Computed values

[hybrid DFT (HSE06)] β-NaFeO2-type MgSiN2, uniaxially strained by -1.2% along [100]: calculated band-gap energy = 5.59 eV [experimental value: unstrained MgSiN2 (Pna21): band gap = 5.6 eV (X-ray emission and absorption)]
[hybrid DFT (HSE06)] ZrNi2P2 [I4/mmm] (remark: doubtful: it includes the strain energy of another functional's geometry): enthalpy of formation = -0.98 eV per atom
[DFT-PBEsol] In2Sc3P2N3 [C2/m]: enthalpy of formation = -0.82 eV per atom
[DFT (r2SCAN)] Mo2N [P-31m], constrained to the V2N lattice: average DOS within approximately ±0.2 eV of the Fermi level = 0.545 states/eV per atom